Calculated properties

hybrid DFT (HSE06) predicts that a Mg(Ag) center in rhombohedral Cs₃Ag₃P₂ (#166) (on 1 of 12 sublattice sites) (remark: doubtful) has a substitution energy of 0.8 eV. DFT (PBEsol) predicts that a Pd(Pt) center (4-fold site) in orthorhombic Sr₂MnPt₃Si₄ (#21) (on 1 of 9 sublattice sites) has a substitution energy of 0.5 eV. DFT (PBEsol) predicts that a Bi(Te) center (site 1 of 3) in orthorhombic ordered Hg₀.₂₅Zn₀.₇₅Te (#31) (on 1 of 16 sublattice sites) has a substitution energy of 1.6 eV. r2SCAN+SOC predicts that Ga substituting for Al (site 1 of 2) in D022 VAl3 (I4/mmm) (1 in 27) has a substitution energy of 0.1 eV. hybrid DFT (HSE06) predicts that a Se(P) center (next to 4 In) in tetragonal InGaPAs (#115) (on 1 of 8 sublattice sites) (remark: doubtful: it includes the strain energy of another functional's geometry) has a substitution energy of 0.5 eV. hybrid DFT (HSE06) predicts that Ag substituting for Ru (next to 8 Al, 2 Co, 1 Ni and 3 Ru) in Ru3CoNi2Al6 (Amm2) (1 in 6) has a substitution energy of 1.9 eV. MACE-MPA-0 (machine-learned potential) predicts that a Zn(Pt) center in trigonal Mg₆PtIn₂ (#157) (on 1 of 6 sublattice sites) has a substitution energy of 1.9 eV. DFT (PBEsol) gives a Sb(Te) center (4-fold site) in trigonal Cr₄VTe₈ (#164) (on 1 of 16 sublattice sites) a substitution energy of 0.6 eV. optPBE-vdW gives Cr substituting for Si in ilmenite-type ZnSiO3 (R-3) (1 in 8) a substitution energy of 2.5 eV. AM05 predicts that a Te(Ga) center in GaSb (on 1 of 16 sublattice sites) (remark: doubtful: it includes the strain energy of another functional's geometry) has a substitution energy of 2.0 eV. r2SCAN+SOC gives a Sn(Sb) center (site 2 of 2) in trigonal ordered GaP₀.₅Sb₀.₅ (#156) (on 1 of 8 sublattice sites) (remark: doubtful) a substitution energy of 0.7 eV. MACE-MPA-0 (machine-learned potential) predicts that a Br(S) center (site 1 of 2) in a sheet of ZrTiSnS₆ (on 1 of 24 sublattice sites) has a substitution energy of -1.2 eV. DFT (r2SCAN) predicts that a Mg(Mo) center in monoclinic ZnMoO₄ (#13) (on 1 of 4 sublattice sites) (remark: doubtful) has a substitution energy of 7.4 eV. r2SCAN+SOC predicts that a Sn(Sb) center (site 1 of 2) in triclinic ordered InAs₀.₅Sb₀.₅ (#1) (on 1 of 8 sublattice sites) (remark: doubtful: it includes the strain energy of another functional's geometry) has a substitution energy of 1.0 eV. hybrid DFT (HSE06) predicts that a Sn(P) center in hexagonal RbAlPH (#186) (on 1 of 18 sublattice sites) has a substitution energy of 2.6 eV. HSE06+D3(BJ) predicts that a Bi(Sn) center in monoclinic HfTaSn₂S₈ (#12) (on 1 of 4 sublattice sites) has a substitution energy of 1.8 eV. DFT (r2SCAN) gives a Cl(C) center (site 1 of 2) in hexagonal Zr₄NiC₃ (#194) (on 1 of 18 sublattice sites) a substitution energy of 0.2 eV. DFT (PBEsol) gives a Ni(Co) center (next to 6 Fe and 2 Mn) in monoclinic MnFe₅Co₆ (#12) (on 1 of 12 sublattice sites) a substitution energy of 0.3 eV. hybrid DFT (HSE06) predicts that an As(Si) center (3-fold site) in orthorhombic ZrPtSi₂ (#63) (on 1 of 36 sublattice sites) has a substitution energy of 0.8 eV. PET-OMat-S (machine-learned potential) predicts that a Cr(Al) center (next to 3 C) in rhombohedral Al₆C₃N₂ (#166) (on 1 of 18 sublattice sites) has a substitution energy of 1.1 eV. optB88-vdW predicts that Sn substituting for In (site 4 of 4) in In4AlAsSb4 (P1) (1 in 12) (remark: doubtful: it includes the strain energy of another functional's geometry) has a substitution energy of 0.5 eV. DFT (r2SCAN) predicts that a W(Ta) center in orthorhombic Ta₂RuCo₅ (#65) (on 1 of 8 sublattice sites) has a substitution energy of 0.7 eV. MACE-MPA-0 (machine-learned potential) gives a K(Sr) center in tetragonal SrPtAs (#109) (on 1 of 10 sublattice sites) a substitution energy of 2.0 eV. DFT (r2SCAN) predicts that an Al(Sn) center in cubic Pd₇Sn (#225) (on 1 of 4 sublattice sites) has a substitution energy of -0.5 eV.